DFT results

With DFT-PBEsol, we obtain for an Si-site P substitution at the coincidence interface joining tetragonal MoSi$_2$(110) to Ti(0001) (one solute atom per 0.71 nm², matched at 4:9 surface cells, rotated by 0.1°, Ti strained by 2.8% and 2.5%) (remark: not checked against measurements; an idealized interface, with no sites tried inside the Ti; a lower structure may exist; a lower, rearranged form isn't counted) a segregation energy at the most stable site, relative to a substitutional site in bulk MoSi$_2$ (negative = favorable segregation) of -0.79 eV.

With DFT (r2SCAN), we obtain for Sb substituting for Si at the coincidence interface of tetragonal MoSi2(110) with bcc Ta(110) (substituting on the most compressed Si site, one solute atom per 1.06 nm², matched at 3:7 surface cells, rotated by 24.7°, Ta strained by 1.4% and -3.1%) (remark: not checked against measurements; an idealized interface, with no sites tried inside the Ta) a solute segregation energy, referenced to a substitutional site in bulk MoSi$_2$ (negative values favour segregation) of -0.13 eV.

Calculations on C substituting for Si at the coincidence interface of tetragonal MoSi2(110) with Ru(0001) (one solute atom per 1.24 nm², matched at 7:19 surface cells, rotated by 4.2°, Ru strained by 1.6% and 1.3%) with DFT-PBEsol (remark: not checked against measurements; an idealized interface, with no sites tried inside the Ru; the solute relaxes over 1 Å off that site) yield a segregation energy at the most stable site, relative to a substitutional site in bulk MoSi$_2$ (negative = favorable segregation) of -1.34 eV.

Calculations on Ti substituted for Si at the coincidence interface of tetragonal MoSi$_2$(110) and the Si-terminated 3C-SiC(111) surface (substituting for Si 1.3 Å from the interface plane, one solute atom per 0.71 nm², matched at 4:9 surface cells, rotated by 0.1°, SiC strained by -2% and -2.3%) with DFT (r2SCAN) (remark: not checked against measurements; an idealized interface, with no sites tried inside the SiC) yield a solute segregation energy, referenced to a substitutional site in bulk MoSi$_2$ (negative values favour segregation) of -1.56 eV.